Calculated properties

Crystal	Space group	Method	K_0 [GPa]
AgTaWO6	P-31c	r²SCAN	83
Sr5V3O13	P6_3/m	r²SCAN	74
CaNi2Ir3	P6/mmm	r²SCAN	205
Ca2Ni2Ge2N	C2/m	r²SCAN	82
NbRhIr4	Cmmm	r²SCAN	330
Hf2NbCo2	Immm	r²SCAN	171
Co3CuN	Pm-3m	r²SCAN	215
Ta4GeB2As	P-6m2	r²SCAN	208
Mn5FeCo4	P4/mmm	r²SCAN	170
Ba6IrPtAu2	R3	r²SCAN	26
Fe4Pt5Ga	P4/mmm	r²SCAN	215
Ba2Sr8Pd	P-1	r²SCAN	12